First-principles data

CoSi$_2$ (No. 225), In diffusion via vacancies, occupying the Si lattice site, associated with a missing Si atom
functional: r2SCAN meta-GGA
indium Bader net charge in the minimum-energy state: 0.58 e
μ(In) in the lowest-energy state: 0 Bohr magnetons
relaxation volume in the lowest-energy state: -1.2 Å^3
nearest indium-cobalt separation in the lowest-energy state: 2.48 Å
nearest indium-silicon separation in the lowest-energy state: 2.71 Å

GB diffusion of Pt in the Σ5 (310)[001] symmetric tilt GB of fcc Rh
functional: RPBE
remark: the same calculation in r2SCAN missed its lab check
energy of Pt in the substitutional position above its ground-state configuration there: 0.00 eV
E(Pt_Rh + V_Rh pair) − E(most stable Pt state there): 1.11 eV
excess energy of interstitial or interstitialcy Pt over the most favorable Pt state there: 0.99 eV

SiH3Cl adsorbed on Ni-terminated δ-Ni2Si(100) (axes b < a < c) precovered with 2.9 PF3 per nm², 1.05 nm² cell
functional: optB88-vdW//rev-vdW-DF2
remark: the same calculation in rev-vdW-DF2 missed its lab check on clean surfaces; an adsorbed state may be short-lived; it may split as it lands
adsorption energy, with more negative values meaning stronger binding: -1.57 eV
adsorption energy penalty vs. the clean surface (positive = weaker binding): 0.13 eV

gaseous TaF4(OSiMe3), name: tetrafluoro(trimethylsiloxo)tantalum
functional: G0W0@ωB97X-D3(BJ)//ωB97X-D3(BJ)
remark: not checked against measurements
ionisation energy of occupied level 19, counted from the highest, degenerate levels grouped: 22.7 eV
ionisation energy of occupied level 20, counted from the highest, degenerate levels grouped: 23.6 eV
ionisation energy of occupied level 21, counted from the highest, degenerate levels grouped: 30.8 eV
ionisation energy of occupied level 22, counted from the highest, degenerate levels grouped: 35.9 eV
ionisation energy of occupied level 23, counted from the highest, degenerate levels grouped: 36.6 eV

nitrided 4H-SiC/SiO$_2$ stack with (0001) and (000-1) interfaces, Si atom (bonded to 4 O at 1.57 to 1.79 Å; 2.8 Å from the defect's centre; 5.0 Å into the amorphous SiO2 from the interface at the C face (000-1) of 4H-SiC) at an O vacancy (charge +2; 2.3 Å into the amorphous SiO2 from the interface at the C face (000-1) of 4H-SiC) in a stack
functional: PBEsol ΔSCF on HSE06 geometries
remark: atoms' shifts narrowly missed their lab check; one small model of the interface; the frozen core made Si's shifts 12% too large in test molecules; includes this model's interface dipole
screening contribution to the Si 2p binding-energy shift, referenced to the average peak position inside the 4H-SiC without the defect: 1.54 eV

bare molybdenum (110) substrate, band of the C-H stretch of CH2 bonded to three Mo (the lower in wavenumber of 2 such; one mode per cell) at the reacting site after the step Me* → CH2* + H* (earlier: Me is adsorbed alone), 1.1 nm² per periodic cell
functional: rev-vdW-DF2
remark: not checked against measurements; the product may have lower forms
infrared intensity per cell for polarization perpendicular to the surface: 0.4 km/mol

otherwise H-passivated (11-20) surface of 4H-SiC, band of the Si-H stretch of SiH bonded to three C (the lower in wavenumber of 2 such; one mode per cell) beside the reacting site before the step SiH4(g) → SiH3* + H* (at two bonded surface atoms (bare Si and bare C)), 1.1 nm² per periodic cell
functional: r2SCAN+rVV10
harmonic normal-mode frequency: 2136 1/cm
0→1 transition wavenumber (Morse oscillator estimate): 2055 1/cm
harmonic vibrational frequency upon H-to-D isotopic substitution: 1536 1/cm

interstitial H defect near the a-SiO$_2$/β-Ga$_2$O$_3$ interface with (-201) orientation, 5.2 Å into the β-Ga2O3 from interface 2, bonded to 1 O at charge +1, bonded to 2 Ga at charge -1
functional: r2SCAN meta-GGA
remark: one site in one model; one charge is only metastable; its depth differs with its charge; the same calculation in HSE06 missed its lab check
ε(+1/-1) above the β-Ga$_2$O$_3$ valence band maximum: 3.03 eV

elementary step SiH$_2$I$_2$* → SiHI$_2$* + H* on the Si-precovered (7.6 per nm²) Si-terminated IrSi(011) surface, axes b < a < c, slab cell with a surface area of 1.57 nm²
functional: optB88-vdW//rev-vdW-DF2
remark: the same calculation in rev-vdW-DF2 missed its lab check on clean surfaces' barriers; it binds differently on the clean surface
transition-state destabilization relative to the clean surface, both energies referenced to the gas (positive = less stable): 0.21 eV

low-cristobalite SiO$_2$ (101) facet carrying trimethylsilyloxy groups at 2.4/nm² and OH at 2.4/nm², C atom (in a molecule with no bond to the surface; bonded to 3 H and C; one of 2 alike) of intact adsorbed 3-hexyne, adsorption density 0.61 nm⁻²
functional: r2SCAN+rVV10
remark: one of several forms of this termination; at best metastable, as a reacted form is lower
C–H bond length: 1.09 Å
length of the C–C bond: 1.53 Å
z coordinate relative to the highest non-hydrogen atom of the slab without adsorbate: -1.4 Å

Ga$_2$O$_3$ with an amorphous structure, O atom (bonded to 3 Ga; 2.75 Å from the defect) at an O vacancy holding one H (charge +1; as H on metal; the missing O was bonded to 3 Ga; nearest metals Ga at 1.7 Å, Ga at 1.9 Å, Ga at 2.8 Å, Ga at 2.9 Å and Ga at 3.2 Å)
functional: r2SCAN meta-GGA
remark: not checked against measurements; a learned potential made the glass; without the cell's charged background, about 0.2 eV higher per unit of positive charge; with the core hole its sign may differ
ΔE$_B$(O 1s, initial state) with respect to the pristine-film O average: -0.02 eV
initial-state chemical shift of the O 1s XPS binding energy from the same atom's defect-free value: 0.11 eV

dissociation of adsorbed CH$_3$N(CH$_2$)NH into adsorbed CH$_3$N(CH)NH and H on Pt(111)
functional: rev-vdW-DF2
remark: this method missed its lab check
activation barrier relative to the adsorbed reactant: 0.63 eV

monolayer CuBiP$_2$Se$_6$ in the CuInP$_2$S$_6$ structure, uniform polarization reversal at fixed lattice, starting with the dipole pointing up, s is the path length over all atoms
functional: r2SCAN+rVV10
remark: not checked against measurements
vacuum-to-vacuum electrostatic potential step (top minus bottom, s = 0.33 Å): 0.28 V
vacuum-to-vacuum electrostatic potential step (top minus bottom, s = 0.71 Å): 0.23 V
vacuum-to-vacuum electrostatic potential step (top minus bottom, s = 1.01 Å): 0.17 V
vacuum-to-vacuum electrostatic potential step (top minus bottom, s = 1.29 Å): 0.13 V
vacuum-to-vacuum electrostatic potential step (top minus bottom, s = 1.79 Å): 0.05 V
vacuum-to-vacuum electrostatic potential step (top minus bottom, s = 2.13 Å): 0.00 V

(0001)-oriented wurtzite Al$_{0.86}$B$_{0.14}$N between short-circuited tantalum-terminated TaN(111) electrodes, t = 8 cation layers, cation-ordered alloy (minority species in zigzag chains), TaN (B1) strained to lattice-match the film, monodomain state
functional: r2SCAN+rVV10
remark: this method missed its lab check; an interface reacted; includes any change in the interface's bonding
change in electron barrier height on polarisation reversal (pointing away from the electrode minus towards it): -0.09 eV
effective screening length of the electrodes: -0.003 Å

an O vacancy near the interface of Hf0.5Zr0.5O2/SiO2 on Si(001), 2.7 Å into the amorphous SiO2 from interface 2, the first interface of SiO2 with Hf0.5Zr0.5O2, at a site bonded to 2 Si, Fermi level at the VBM of Si, against O2 molecules
functional: HISS
remark: one site in one model; not converged with the cell's size; not checked against measurements
formation energy, charge state +2: 5.40 eV

monoclinic HfO2 (P21/c), Mg on Hf's site next to interstitial H, net spin 1 μB at charge 0 and 0 μB at charge -1
functional: DD-r2SCAN
remark: one charge is never the lowest (negative U); such values missed their lab check
vertical emission energy for radiative capture of an electron by the defect in charge state 0: 3.74 eV

reaction Mo((CH3)3CN)2(N(CH3)2)2* → Mo(CH3C(CH2)(CH3)N)((CH3)3CN)(N(CH3)2)2* + H* on Si-terminated tetragonal MoSi2(112) precovered with 3.6 I per nm², slab cell with a surface area of 1.65 nm²
functional: RPBE//rev-vdW-DF2
remark: the barrier may be too high, as the path starts above the reactants' lowest state; any barrier to entering the layer is left out
E$_{TS}$ − E(gas-phase reactant): 3.98 eV

isolated slab with 8 metal-atom layers built from bulk P42/nmc ZrO$_2$ in the (112) orientation, indexed with a = 3.6 Å, b = 3.6 Å, c = 5.2 Å, 1 × (O → NH) per 37 Å² on each surface
functional: LDA on r2SCAN+rVV10 geometries
remark: not checked against measurements; the bare film is only metastable
reaction energy relative to the bare film per O replaced by NH, with NH$_3$ consumed and H$_2$O released (negative if favorable): 0.747 eV

cubic rocksalt (B1) AlN with indium and gadolinium substituting 12.5% and 12.5% of the cations, respectively, 0 GPa, Al$_{36}$In$_6$Gd$_6$N$_{48}$ quasirandom supercell, single configuration
functional: r2SCAN+rVV10
mean Bader charge on Al atoms: 2.51 e
mean Bader charge on Gd atoms: 1.90 e
mean Bader charge on In atoms: 1.66 e
mean Bader charge on N atoms: -2.33 e

the second transition state in the aqueous cleavage of the Ga-P bond of Ga(OH)2(H2O)-PH2 (a cluster model of GaP) by H3PO4, no further explicit waters, etchant at 1 mol/L, a path on which the metal first binds the new group; at this point: 3 H transfers
functional: B3LYP-D4/C-PCM
d(Ga–P) for the bond to the leaving group: 2.352 Å
absolute value of the imaginary frequency: 1140 1/cm

step Ru(p-cymene)(C6H8)* → Ru(cyclo-C(C(CH$_3$)$_2$)CHCHC(CH$_3$)CHCH)(C6H8)* + H* on Ru(0001) + 5.7 CO/nm², 1.59 nm² cell, chd: 1,3-cyclohexadiene, cymene: p-cymene
functional: optB88-vdW//rev-vdW-DF2
remark: the same calculation in rev-vdW-DF2 missed its lab check on clean surfaces' barriers; any barrier to entering the layer is left out
E$_{TS}$ − E(gas-phase reactant): -1.39 eV

tetragonal (P42/nmc) Hf0.5Zr0.5O2 with La on 6.25% of the cation sites, Y on 6.25% of the cation sites and compensating vacancies on 3.12% of the O sites, stress-free, one quasi-random Hf14Zr14La2Y2O62 cell
functional: DFT (PBEsol)
remark: the same calculation in r2SCAN+rVV10 missed its lab check
⟨ε^S⟩, static relative permittivity: 40.3
lowest principal static κ at fixed strain: 27.3
middle principal static relative permittivity at fixed strain: 43.5
ε$_{max}$^S (static, largest principal value): 50.0

HfN (No. 225), substitutional Sc on the Hf site at the coherent (111) twin boundary with the mirror plane on the cation layer
functional: r2SCAN meta-GGA
remark: not checked against measurements
segregation energy at the site closest to the fault plane (negative = bound): 0.441 eV
segregation energy at the lowest-energy site near the fault (negative = bound): -0.005 eV
change in fault energy per 1% of sites, estimated for a dilute random solid solution: 7.1 mJ/m²

Si(111), with one OH on each top Si atom, band of the torsion of OH bonded to Si (2 modes per cell) at the reacting site after the step O-H* + HfCl4 → O-HfCl3* + HCl, 1.2 nm² cell
functional: r2SCAN+rVV10
remark: not checked against measurements; an idealized termination; the product may have lower forms
infrared intensity per cell for polarization perpendicular to the surface: 0.3 km/mol

Nb$_2$N (No. 162), Zn hopping between interstitial positions
functional: RPBE on r2SCAN geometries
remark: not checked against measurements
activation energy for migration within the (001) plane: 1.38 eV
migration energy for three-dimensional diffusion: 2.85 eV
highest saddle-point energy along the Zn diffusion path relative to bulk Zn: 6.05 eV
true interstitial energy above the ground-state configuration on a host lattice site: 0.19 eV
diffusion barrier between interstitial sites, excluding paths that rest on a host atom's site: 1.19 eV

a shorted capacitor of polar (Pca21) ZrO2 (001) between Ti-ended TiN(111) electrodes, 8 cation planes thick, rock-salt TiN strained to fit the film, abrupt single-domain model, polarization counted from cubic fluorite, with 1/2 O added and 1/2 H added for each outermost cation at its top interface, at the bottom electrode
functional: PBEsol on r2SCAN+rVV10 geometries
remark: the same calculation in r2SCAN+rVV10 missed its lab check; a band edge is near the Fermi level in r2SCAN+rVV10, so carriers may spill into the film; electrons in the film probably pin an interface's barrier; includes any change in the interface's bonding
change in electron barrier height on polarisation reversal (pointing away from the electrode minus towards it): 0.50 eV

CuCl$_2$ (001) surface, reaction Cu(NMe2)* + Cl* → Cu vacancy + CuCl(NMe2)(g) at a top Cu atom (originally bonded to 4 Cl), 1.67 nm² slab cell
functional: rev-vdW-DF2//r2SCAN+rVV10
remark: not checked against measurements; a lower magnetic state may exist; its electronic state is in doubt
E$_{des}$ of the etch product: 2.08 eV

isolated Pd atom on the clean (10-10) surface of wurtzite-phase ZnO
functional: rev-vdW-DF2
remark: the same calculation in r2SCAN+rVV10 missed its lab check on barriers
hopping diffusion barrier E$_{hop}$ along the lowest-barrier direction: 0.313 eV
E$_d$ (hopping, second easiest direction): 0.579 eV

Os/1T-HfS$_2$ monolayer (single adatom)
functional: transition-state theory on PBEsol
remark: the same calculation in r2SCAN+rVV10 missed its lab check on barriers; assumes that the spin changes freely along the path; the prefactor is assumed, and may be tenfold off
per-path rate constant for hopping in the lowest-barrier direction at 25 °C: 170 s⁻¹
per-path rate constant for hopping in the lowest-barrier direction at 100 °C: 28000 s⁻¹
per-path rate constant for hopping in the lowest-barrier direction at 250 °C: 1e+07 s⁻¹
per-path rate constant for hopping in the lowest-barrier direction at 400 °C: 2.9e+08 s⁻¹

MoP (No. 187), Ir diffusion via vacancies, Mo-substitutional, in a pair with V_Mo, rich limits at Δμ$_i$ = 0 or zero vacancy formation energy, whichever is reached first, without other compounds
functional: PBEsol on r2SCAN geometries
remark: the same calculation in r2SCAN missed its lab check; a structure wasn't relaxed in its final electronic state; a saddle isn't fully relaxed; an upper bound; diffusion in real samples may be far faster
Mo-rich activation energy for diffusion via equilibrium vacancies: 6.17 eV
P-rich activation energy for diffusion via equilibrium vacancies: 4.65 eV

NiSi (No. 62), Cl on Si's site near Si on Ni's site
functional: DFT (PBEsol)
remark: not checked against measurements
formation energy relative to that of off-center Cl on Ni's site: -0.15 eV

the gas-phase reaction Cr(CO)5(CNMe) → Cr(CO)5 + CNMe, CNMe: methyl isocyanide
functional: a collision-limit estimate on r2SCAN-D4//PBE0-D3(BJ)
remark: not checked against measurements
log10 of an upper bound on the high-pressure rate constant in s⁻¹ at 200 °C: -4.0
log10 of an upper bound on the high-pressure rate constant in s⁻¹ at 300 °C: -0.1
log10 of an upper bound on the high-pressure rate constant in s⁻¹ at 400 °C: 2.6